DFT results

Formula, Case, Theory, Remark, Result
amorphous SiO2 surface with an OH density of 4.1 nm⁻², "tetrakis(dimethylamido)hafnium adsorbed on a full inhibitor layer of acetic acid (bound by AcOH + OH* → C2H3O2* + H2O; 3.4 per nm²), 1.45 nm² surface unit cell", transition-state theory on ωB97M-V//r2SCAN+rVV10, not checked against measurements; one patch of a glass that a learned potential made; the slab has a lower form; with estimated vibrations, k_B T² d ln k_des/dT for molecular desorption at 250 °C 1.06 eV; log10 of the rate constant for non-dissociative desorption in s⁻¹ at 150 °C 9.6; log10 of the rate constant for non-dissociative desorption in s⁻¹ at 250 °C 12.0
pristine W(110), "HfCl4 adsorbed on a full inhibitor layer of 1,3-dimethylimidazol-2-ylidene (bound by IMe → C5H7N2* + ½ H2; 3.4 per nm²), less one molecule per cell,, 1.48 nm² surface unit cell", transition-state theory on optB88-vdW//r2SCAN+rVV10, not checked against measurements; a better pose may have been missed; with estimated vibrations, k_B T² d ln k_des/dT for molecular desorption at 250 °C 0.66 eV; log10 of the rate constant for non-dissociative desorption in s⁻¹ at 150 °C 8.6; log10 of the rate constant for non-dissociative desorption in s⁻¹ at 250 °C 10.1; log10 of the rate constant for non-dissociative desorption in s⁻¹ at 350 °C 11.1
amorphous Si3N4 with 4.3×10¹⁴ cm⁻² NH2 and 4.3×10¹⁴ cm⁻² NH, "CF3C2H4SH adsorbed, 1.16 nm² surface unit cell", transition-state theory on rev-vdW-DF2//r2SCAN+rVV10, not checked against measurements; one patch of a glass that a learned potential made; the slab has a lower form, k_B T² d ln k_des/dT for molecular desorption at 250 °C 0.62 eV; log10 of the rate constant for non-dissociative desorption in s⁻¹ at 150 °C 10.1; log10 of the rate constant for non-dissociative desorption in s⁻¹ at 250 °C 11.6; log10 of the rate constant for non-dissociative desorption in s⁻¹ at 350 °C 12.5
amorphous HfO2 surface with an OH density of 6.7 nm⁻², "bis(cyclopentadienyl)ruthenium adsorbed, 1.19 nm² surface unit cell", transition-state theory on r2SCAN+rVV10, not checked against measurements; one patch of a glass that a learned potential made, k_B T² d ln k_des/dT for molecular desorption at 250 °C 0.96 eV; log10 of the prefactor of molecular desorption in s⁻¹ at 250 °C 16.3; log10 of the rate constant for non-dissociative desorption in s⁻¹ at 150 °C 4.8; log10 of the rate constant for non-dissociative desorption in s⁻¹ at 250 °C 7.0; log10 of the rate constant for non-dissociative desorption in s⁻¹ at 350 °C 8.5; log10 of the rate constant for non-dissociative desorption in s⁻¹ at 450 °C 9.5